Calculated properties

Calculations on Ti2Ru3Ni2Al3 (110) (P4mm) (6.4 Å thick) with PET-OMat-S (machine-learned potential) yield a γ_surf of 2.05 J/m^2. Calculations on zinc incorporated on the manganese sublattice (Zn_Mn) in Ca2MnSbO6 (P2_1/m) (1 of 4 replaced) with HSE06 (remark: not the ground state; doubtful: the cell isn't fully relaxed) yield a substitution energy of 2.69 eV.